Calculated properties

Task: estimate the LAK on r²SCAN geometries result for a Zn atom (bonded to 5 O; 3.59 Å from the defect) at interstitial H (charge -1; as H on metal; nearest metals Zn at 1.7 Å, In at 1.9 Å, In at 2.7 Å, In at 3.1 Å and In at 3.2 Å) in amorphous In-Zn oxide (In:Zn = 2:1) (remark: such values missed their lab check; a learned potential made the glass; usually not the lowest form at this charge).
Answer: quadrupole coupling C_Q of ⁶⁷Zn 12.4 MHz

Q: What does HSE give for O-site C near the a-HfO$_2$/a-InGaZn$_4$O$_7$ interface (0.2 Å from interface 1 on the amorphous HfO$_2$ side) (remark: one site in one model; shallow levels aren't counted; includes a wider rearrangement of the stack; its depth differs with its charge)?
A: The stable charge with the Fermi level at the VBM of amorphous InGaZn4O7 is 6 e and the stable charge with the Fermi level at the CBM of amorphous InGaZn4O7 is 4 e.

Task: estimate the r²SCAN result for the Fe-As pair ($\mathrm{Fe_{Ga}}$–$\mathrm{As_{N}}$) in hexagonal gallium nitride (minimum-energy configuration at every charge state) (remark: not checked against measurements).
Answer: lowest principal value of the elastic dipole (positive if it expands the crystal) (charge -1, Fermi level at the valence band top) 21.2 eV, middle principal value of the elastic dipole (positive if it expands the crystal) (charge -1, Fermi level at the valence band top) 22.4 eV and highest principal value of the elastic dipole (positive if it expands the crystal) (charge -1, Fermi level at the valence band top) 22.9 eV

Task: estimate the rev-vdW-DF2 result for CO adsorbed on Si-terminated Mo3Si(110) precovered with 3.0 CO per nm² (surface cell area 1.35 nm²).
Answer: shortest bond from adsorbate C to surface Mo 2.03 Å and C-O bond length within the adsorbate 1.16 Å

Task: estimate the r²SCAN result for a Zn atom (bonded to 4 O at 1.99 to 2.01 Å) in a-InZnO (In:Zn = 1:1) (defect-free, melt-quenched sample 7) (remark: such values missed their lab check; a learned potential made the glass).
Answer: quadrupole coupling C_Q of ⁶⁷Zn 10.3 MHz and field-gradient asymmetry η 0.40

Task: estimate the r²SCAN + T-matrix and Boltzmann transport result for Mg at the Ga position in alpha-gallium oxide (+1 charge state, excluding phonon scattering by free carriers, isotropic average) (remark: this method missed its lab check on dopants that give free carriers; the defect's scattering is probably a little low).
Answer: lattice thermal conductivity at 300 K (1e17 defects/cm³) 16.3 W/(m K), lattice thermal conductivity at 300 K (1e18 defects/cm³) 16.3 W/(m K), lattice thermal conductivity at 300 K (1e19 defects/cm³) 16.1 W/(m K), lattice thermal conductivity at 300 K (1e20 defects/cm³) 14.1 W/(m K) and lattice thermal conductivity at 300 K (1e21 defects/cm³) 8.13 W/(m K)

Q: What does HSE06 on r²SCAN geometries give for an In atom (bonded to 5 O; 3.55 Å from the defect) at an O vacancy holding one H (charge -1; as H on metal; the missing O was bonded to 1 In and 3 Zn; nearest metals Zn at 2.0 Å, Zn at 2.2 Å, In at 2.2 Å, Zn at 2.4 Å and Zn at 3.2 Å) in amorphous In-Ga-Zn oxide (In:Ga:Zn = 2:1:3) (remark: such values missed their lab check, which had only other elements; a learned potential made the glass; it may ionize in a larger cell; metals trap two of the electrons, and in HSE06 such forms are almost never as stable as charge +1)?
A: The quadrupole coupling C_Q of ¹¹⁵In is 149 MHz.

Q: What does r²SCAN give for an O atom (bonded to 2 In and 1 Ga; 3.11 Å from the defect) at an O vacancy (charge +2; the missing O was bonded to 1 In and 2 Ga; nearest metals In at 2.2 Å, Ga at 2.4 Å, Ga at 3.2 Å, In at 3.7 Å and Ga at 3.8 Å) in amorphous indium gallium zinc oxide with an atomic ratio of In:Ga:Zn = 3:2:1 (remark: such values missed their lab check; a learned potential made the glass)?
A: The quadrupole coupling C_Q of ¹⁷O is 3.50 MHz and the field-gradient asymmetry η is 0.88.

Q: What does rev-vdW-DF2 give for the SiH$_3$N(CH$_3$)$_2$* → SiH$_2$N(CH$_3$)$_2$* + H* step on Si-terminated TaSi$_2$(10$\bar{1}$2) at a CH$_3$O precoverage of 7.9 nm⁻² (surface cell area 1.53 nm²) (remark: this method missed its lab check on clean surfaces' barriers; the layer has a lower arrangement that the search missed; the surface itself rearranges; counts from the reactant's rearranged layer; the top may be too high, as its layer is in a higher form than the reactant's; the search may have missed a lower arrangement of the layer; may include a further rebuilding of the surface; it binds differently on the clean surface)?
A: The energy of the transition state less that on the clean surface, both relative to the gas is 2.30 eV.

Q: What does PBEsol ΔSCF on r²SCAN+rVV10 geometries give for a surface As atom (bonded to 3 Ga, and to Al of the adsorbate; 0.2 Å below the adsorbate-free surface's top heavy atom) beside intact adsorbed AlMe2Cl on clean GaAs(110) surface (at a coverage of 0.74/nm²) (remark: its lab check passed, but had no case like this)?
A: The core-level As 3d5/2 binding-energy shift (relative to the substrate's own line) is 0.16 eV.

Task: estimate the DD-r²SCAN result for Ge on C's site next to Mg on C's site in C (Fd-3m) (net spin 1 μB at charge +1 and 0 μB at charge 0) (remark: it has rearranged away from the named sites).
Answer: transition level above valence band (+1/0) 0.61 eV and transition level below conduction band (+1/0) 4.97 eV

Q: What does PBEsol on rescaled r²SCAN geometries give for an interstitial F atom in cubic gold (Fm$\bar{3}$m, #225) (lowest-energy site, F coordinated by 4 Au, F from HF with H$_2$ released) (remark: not checked against measurements)?
A: The solution energy (without zero-point energy) is 3.24 eV and the solution energy (with zero-point energy from r2SCAN) is 3.18 eV.